Computed values

Calculations on Al segregated to the coincidence interface between Mo(110) and Ti(0001) (solute coverage 1 atom per 1.05 nm², 15:14 coincidence cell, 0.4° rotation, Ti strained 1.4% and -0.6%) with r2SCAN meta-GGA (remark: not checked against measurements; an idealized interface, with no sites tried inside the Ti; the partner has distorted; a lower, rearranged form isn't counted; may depend strongly on the coverage; the host has moments that may be an artifact) yield a segregation energy E_seg^surf for the Ti free surface exposed by fracture, measured from a substitutional bulk Mo site (< 0 if bound) of 0.59 eV.